[RPBE//rev-vdW-DF2] SiCl3 on Mo3Si(110) with Si termination and an C precoverage of 8.9 per nm², A = 1.35 nm² (remark: the same calculation in rev-vdW-DF2 missed its lab check on clean surfaces; the surface itself rearranges; an adsorbed state may be short-lived; may include a further rebuilding of the surface): formation energy taking HCl(g), SiH4(g) and H2(g) as reference states = -2.40 eV, shift in adsorption energy vs. the clean surface (positive if weaker) = 0.16 eV
[r2SCAN + T-matrix] zinc blende aluminum arsenide (F-43m), O at an interstitial site (O_i), defect charge of -2 (remark: not checked against measurements; the defect's scattering is probably a little low; a charged defect's resonance can depend on the cell's size): lowest resonant phonon-scattering frequency, sharp or broad, from the scattering phase shifts = 3.7 THz
[PW6B95-D3(BJ)//ωB97X-D3(BJ)] RhF6 + CH3OH → Rh(CH3O)F5 + HF (gas-phase protonolysis) (remark: the same calculation in ωB97M-V missed its lab check on activation energies; a structure keeps a stray imaginary mode): enthalpy of activation at 298 K relative to the separated reactants on the quartet path = -48.7 kJ mol⁻¹
[DD-PBE0 on HSE06 geometries] wurtzite aluminum nitride, Si-vacancy pair (SiAl–VAl), charge +1, spin 3/2, about C1 symmetry, nucleus: Al with 4 N at 1.87 to 1.89 Å, 1.88 Å from the atom with the most spin (remark: the ground state is unsure; the isotropic part lacks core polarization): isotropic ²⁷Al HFCC = -9.45 MHz, ²⁷Al anisotropic hyperfine constant b (A∥ = a + 2b) = 0.39 MHz
[r2SCAN ΔSCF] amorphous In-Zn oxide (In:Zn = 2:1), Zn atom (neighbours O at 1.90, 2.03 and 2.06 Å; H at 1.70 Å; nearest metal Zn at 2.83 Å; 1.7 Å from the defect) at two interstitial H from a split H2 (charge 0; as one H on metal and a hydroxyl; the metals nearest to either H are Zn at 1.7 Å, In at 2.1 Å, In at 2.6 Å, In at 2.8 Å and In at 2.9 Å) (remark: not checked against measurements; a learned potential made the glass): Zn 2p core-level binding energy shift relative to the Zn average in the defect-free film = 0.12 eV
[r2SCAN+rVV10//rev-vdW-DF2] the reaction cyclo[C(CH3)(NCH3)N(CH3)Si]* → SiC(CH3)(NCH3)2* on Ni(111) (remark: not checked against measurements; a bond is so stretched that an adsorbate may be little more than its pieces): ΔE of reaction with adsorbates at infinite separation = 1.19 eV
[RPBE//rev-vdW-DF2] surface reaction RuH(PF3)3_ads → Ru(PF3)3_ads + H_ads on RuAl(110), Al/Ru termination (remark: the saddle has no imaginary mode on a rigid slab): activation energy from the adsorbed reactant = 0.04 eV
[ωB97M-V/SMD//B3LYP-D4 with 12 explicit outer waters and a learned potential's vibrations] the aqueous conversion of [Ru(NO3)(OH)3(H2O)2] (octahedral, triplet, ligand bound by 1 O) to [Ru(NO3)(OH)3(H2O)] (trigonal bipyramidal, singlet, ligand bound by 1 O), balanced by liquid water; ligand, in any protonation state: nitrate (remark: not checked against measurements; unsure by about 10 kJ/mol): change in standard Gibbs free energy at 25 °C = 8.0 kJ mol⁻¹
[r²SCAN] cubic Y2O3 (Ia-3), N on O's site next to Si on Y's site, charge -2, C1 symmetry, atom: the defect's Si, with 1 N, 2 O and 3 Y as neighbours: single-atom spring constant k_max along the stiffest direction with all other atoms clamped = 33.2 eV/Å², self-force constant along the middle principal axis with the rest of the lattice frozen = 23.9 eV/Å², self-force constant along the softest principal axis with the rest of the lattice frozen = 19.9 eV/Å²
[HSE06 on r2SCAN geometries] gallium zinc oxide (amorphous, 1 Ga per 5 Zn), Ga atom (bonded to 5 O; 2.75 Å from the defect) at an O vacancy holding two H (charge +2; as one H on metal and a hydroxyl; the missing O was bonded to 4 Zn; nearest metals Zn at 1.9 Å, Zn at 2.0 Å, Zn at 2.4 Å, Zn at 2.7 Å and Zn at 3.5 Å) (remark: such values missed their lab check; a learned potential made the glass): ⁷¹Ga NMR quadrupolar coupling parameter C_Q = 15.3 MHz
[rev-vdW-DF2] subsurface interstitial F under the N-terminated ε-TaN(10-11) surface, areal fluorine concentration 1.2 nm⁻², lowest-energy configuration with the atom 2.15–4.3 Å below the surface: ν_min(F) (lowest of 3 modes, fixed host) = 506 cm^-1, frequency ν of the second stiffest of the three localized F modes with the host held fixed = 518 cm^-1, frequency ν of the stiffest of the three localized F modes with the host held fixed = 529 cm^-1
[optB88-vdW//rev-vdW-DF2] dissociation of adsorbed Rh(acac)(CO)2 into Rh(CO)2* and acac* on rhodium(211) bearing a NH precoverage of 7.9 nm⁻², 1.78 nm² cell, acac: acetylacetonate (remark: the same calculation in rev-vdW-DF2 missed its lab check on clean surfaces' barriers; DFT didn't follow the whole path; it binds differently on the clean surface): transition-state energy relative to that on the clean surface, both referenced to the gas phase = 3.00 eV